Calculated properties

Compound & Symmetry & System & Theory & Remark & Result \\
\hline
TiNbC & R3m & neutral vacancy on the Ti sublattice (site 2 of 2), 24-atom cell & r2SCAN & - & mean outward shift of the defect site's first shell of neighbours 0.046 Å; largest shift of a host atom 0.086 Å \\
AgGa2Se4 & P-42m & substitutional Li impurity at the Ag site, 1 in 4 & PET-OMat-S (machine-learned potential) & - & substitution energy -1.5 eV \\
Ca3NbVO8 & Cm & - & r2SCAN & doubtful: the cell and its end members may not have kept one structure & energy of mixing from Ca3V2O8 and Ca3Nb2O8 in the C2/m structure 12.15 meV/atom \\
Pt2ZnSi & P21/m & - & PBEsol & - & density of states within about 0.4 eV of the Fermi level 0.344 states/eV per atom \\
NiV2Se6 & C2/m & sheet, 1 layer & HSE06+D3(BJ) & - & density of states within about 0.2 eV of the Fermi level 0.180 states/eV per atom \\
CuCoTiSe4 & Imma & - & LDA & doubtful: it includes the strain energy of another functional's geometry & energy of formation -0.6 eV per atom \\
Cd3HgZn2Te6 & P3m1 & neutral Cu interstitial, 36-atom cell & PBEsol & - & largest shift of a host atom 0.165 Å \\
TaMo3S7Se & P3m1 & - & HSE12s & - & density of states within about 0.4 eV of the Fermi level 0.169 states/eV per atom \\
Pd4Au3 (010) & Immm & 5.9 Å film & HSE06 & - & density of states within about 0.2 eV of the Fermi level 0.485 states/eV per atom \\
γ2-Mn5Al8 & - & substitutional Na impurity at the Mn site (next to 3 Al and 9 Mn), 1 in 10 & HISS & - & density of states within about 0.4 eV of the Fermi level 0.385 states/eV per atom; spin polarisation near the Fermi level -21.45 %; largest spin moment on one atom 4.250 μB \\
YbSi3 & I4/mmm & neutral Yb vacancy (12-fold site), 64-atom cell, Yb-rich & r2SCAN+D3(BJ) & - & defect formation energy 3.3 eV \\
TaIrZn2 & F-43m & substitutional Cu impurity at the Zn site (next to 4 Ir and 4 Zn), 1 in 16 & LMBJ & - & theoretical widest gap near the Fermi level 0.207 eV; theoretical gap between filled and empty levels 0.000 eV \\
Sc4Ir3 & R-3m & - & PET-OMat-S (machine-learned potential) & without LO-TO splitting & top optical phonon 264 cm⁻¹ \\
TiRhAl5 & P4/mmm & neutral vacancy on the Rh sublattice, 28-atom cell, from the pure elements & HSE06 & doubtful: it includes the strain energy of another functional's geometry & defect formation energy 3.7 eV \\
VMo2CrN4 & P-6m2 & - & MACE-MPA-0 (machine-learned potential) & - & energy of formation -0.6 eV per atom \\
CdHg3S2Te2 & Amm2 & neutral vacancy on the Te sublattice (next to 4 Hg), 32-atom cell & HISS+SOC & - & theoretical widest gap near the Fermi level 1.280 eV; theoretical gap between filled and empty levels 1.280 eV \\
In4GeS3 & I4/mmm & (100) surface, 5.6 Å film & r2SCAN & doubtful & work function 4.5 eV \\
La2YRhPd2Sn3 & Amm2 & (010) surface, 13.1 Å film & HISS & doubtful: it includes the strain energy of another functional's geometry & surface energy 1.1 J/m² \\
WAl4 & Cm & substitutional Ta impurity at the W site (10-fold site), 1 in 6 & HSE06 & - & density of states within about 0.4 eV of the Fermi level 0.225 states/eV per atom \\
K4Ta3NbO12 & Im-3m & substitutional W impurity at the Ta site, 1 in 6 & vdW-DF-cx & doubtful & net spin moment of the cell 0.001 μB; largest spin moment on one atom 0.000 μB \\
NbMn4P2 & P42/mnm & (001) surface, 3.6 Å film & HISS & - & density of states within about 0.4 eV of the Fermi level 0.617 states/eV per atom \\
SrWO4 & C2/c & V substituting for Sr, 1 in 4 & HSE06 & doubtful & theoretical widest gap near the Fermi level 3.364 eV \\
HgZnS2 & Pmc21 & - & TASK & - & theoretical band gap 1.7 eV \\
FeNi2 & - & (001) film, about 9 Å thick, with Pt for the outermost Fe & HSE06 & - & net moment 1.3 μB per atom \\
Ga8N3P3Sb2 & Pm & neutral Li interstitial, 32-atom cell, from the pure elements & r2SCAN+SOC & doubtful: it includes the strain energy of another functional's geometry & defect formation energy -0.8 eV \\
Na2Pb2S3 & C2/m & - & MACE-MPA-0 (machine-learned potential) & - & volume 29 Å³ per atom \\
RhCu5 & R32 & neutral vacancy on the Cu sublattice (next to 9 Cu and 3 Rh), 24-atom cell & r2SCAN & - & density of states within about 0.4 eV of the Fermi level 0.522 states/eV per atom \\
SrPb2Ti3O9 & Pm & neutral vacancy on the Pb sublattice (site 1 of 2), 30-atom cell, from the pure elements & PBEsol & - & defect formation energy 4.0 eV \\
Pd2Ni & I4/mmm & - & PBEsol & - & density of states within about 0.2 eV of the Fermi level 1.507 states/eV per atom; mean Fermi velocity 2.920 10⁵ m/s; spin polarisation near the Fermi level -70.98 %; largest spin moment on one atom 0.909 μB \\
Nb2S (100) & P4/nmm & 6.7 Å film & PBEsol & - & work function 4.2 eV \\
W2IrRh (100) & I4/mmm & 9.7 Å film & r2SCAN & - & work function 4.6 eV \\
BaSn2O3 & C2/c & - & r2SCAN & - & theoretical band gap 1.4 eV \\